- gas-phase dissociative ionization e⁻ + SiMe(NMe2)3 → Si(NMe2)3 + CH3⁺ + 2 e⁻: ωB97M-V//ωB97X-D3(BJ) (remark: not checked against measurements) thermodynamic threshold energy at 0 K 13.78 eV